First-principles data

Compound	Functional	E_coh [eV/atom]
sinoite (disilicon dinitride oxide)	DFT (r2SCAN)	6.18
B2 IrSc	DFT (r2SCAN)	6.70